First-principles data

Within HISS, defect complex of an oxygen vacancy and an added chlorine atom near the a-SiO2/a-InGaZnO4 heterointerface (model 2) (1.7 Å into the a-SiO2 from interface 1) (remark: one site in one model; a nearby site is lower; a lower state of another sort isn't counted; not checked against measurements) is found to have an E_b(Cl) at E_F = E_C of a-InGaZnO4 (vs. free Cl atom, E_b > 0 means bound) of 3.83 eV.